Calculated properties

Re at the bcc Mo Σ19 (116)[1-10] symmetric tilt boundary, Γ = 1/0.61 atoms/nm²
functional: r2SCAN
remark: not checked against measurements
free-surface segregation energy, ΔE_seg^FS, relative to substitutional solute in bulk Mo, with the solute where cleavage leaves it (negative = segregation favored): 0.15 eV

interfacial Nb in the Mo(110)/Ti-TiN(111) coincidence interface (Ti-terminated TiN), 1 solute per 0.98 nm², 14:13 surface unit cell match, twist angle 0.8°, TiN strain 0.2% and -2.7%
functional: r2SCAN
remark: not checked against measurements; an idealized interface, with no sites tried inside the TiN
solute segregation energy to the free TiN fracture surface relative to a substitutional site in bulk Mo (negative if bound): 1.69 eV